| Compound | Symmetry | Case | Method | Remark | Isotropic ⁹¹Zr HFCC [MHz] |
|---|---|---|---|---|---|
| monoclinic ZrO2 | P21/c | F on O's site next to Sc on Zr's site, charge +1, spin 1/2, on the O site with 3 Zr at a mean 2.09 Å, about C1 symmetry, nucleus: Zr with 7 O at 2.04 to 2.26 Å, 2.26 Å from the atom with the most spin | DD-PBE0 on HSE06 geometries | the isotropic part is numerically unsure by about 3 MHz; the isotropic part lacks core polarization | 7.91 |
| ordered Hf0.5Zr0.5O2 | Pc | (F_O + La_Zr) complex, polar orthorhombic phase, Hf and Zr in alternate (001) planes, charge -1, spin 1/2, on the O site with 1 Hf and 2 Zr at a mean 2.11 Å, about C1 symmetry, nucleus: Zr with 7 O at 2.07 to 2.22 Å, 3.3 Å from the atom with the most spin | DD-PBE0 on HSE06 geometries | hardly checked against measurements for such a metal; this charge is never the stable one; much of the isotropic part may be the PAW potential's error; the isotropic part is numerically unsure by about 3 MHz; the orbital term is left out, and may be large; the isotropic part lacks core polarization | 21.1 |